Q: What does harmonic transition-state theory on RPBE//rev-vdW-DF2 give for the reaction AlH2(N(CH3)3)* → AlH(N(CH3)3)* + H* on Ru(0001)?
A: The log10 of the forward rate constant in s⁻¹ at 200 °C is 12.7, the log10 of the forward rate constant in s⁻¹ at 300 °C is 12.9, the log10 of the forward rate constant in s⁻¹ at 400 °C is 13.0 and the log₁₀(k_−1/s⁻¹), reverse step, per site with θ = 1 for each reacting adsorbate, T = 300 °C is 12.3.

Q: What does harmonic transition-state theory on RPBE//rev-vdW-DF2 give for BHBr(ads) → BBr(ads) + H(ads) on the Mo(110) surface?
A: The log10 of the forward rate constant in s⁻¹ at 200 °C is 11.1, the log10 of the forward rate constant in s⁻¹ at 300 °C is 11.5, the log10 of the forward rate constant in s⁻¹ at 400 °C is 11.7 and the log₁₀(k_−1/s⁻¹), reverse step, per site with θ = 1 for each reacting adsorbate, T = 300 °C is 10.9.

Q: What does harmonic transition-state theory on RPBE//rev-vdW-DF2 give for SiHF(ads) → SiF(ads) + H(ads) on the Rh(211) surface?
A: The log10 of the forward rate constant in s⁻¹ at 200 °C is 10.8, the log10 of the forward rate constant in s⁻¹ at 300 °C is 11.2, the log10 of the forward rate constant in s⁻¹ at 400 °C is 11.4 and the log₁₀(k_−1/s⁻¹), reverse step, per site with θ = 1 for each reacting adsorbate, T = 300 °C is 0.3.